First-principles data

| Crystal | Case | Functional | Remark | Result |
|---|---|---|---|---|
| Hf0.5Zr0.5O2:Sr (Pca2₁, 3.12% cation-site substitution, 1.56% of O sites vacant for charge balance) | (111) film at +3% biaxial strain, one quasi-random Zr16Hf15SrO63 cell | DFT-LDA | not checked against measurements | direction-averaged clamped-strain static permittivity 28.4; film k value (static, out-of-plane, fixed strain) 28.0; direction-averaged optical permittivity 5.26; static k value along the long a-axis at fixed strain 23.1; static dielectric constant along b at fixed strain 30.0; κ along the polar axis c (static, fixed strain) 32.1 |
| monoclinic Ga2O3 | sodium in an interstitial position | DD-RSH-CAM + a hydrogenic model with r2SCAN's band mass | a lower state may be missing; the host's gap may be too wide; this method missed its lab check | transition level ε(+/0) measured from the VBM 5.71 eV; transition level ε(+/0) measured down from the CBM 0.03 eV |
| reaction of NH3 with Si(OH)(NHSiH3)3 in water to give SiH3(NH2) and Si(OH)(NH2)(NHSiH3)2 | undissociated molecules at 1 mol/L in pure water, no explicit solvent | ωB97M-V/SMD//B3LYP-D4 | checked against only a few measurements | Gibbs free energy of reaction at 25 °C 11.2 kJ/mol; electronic reaction energy 19.3 kJ/mol |
| benzotriazole adsorbed on α-quartz SiO2(0001) with 9.7 geminal silanols per nm² | coverage 0.70 per nm², intact | r2SCAN+rVV10 | - | q_ads (Bader, net) 0.08 e; vacuum level shift upon adsorption -0.77 eV |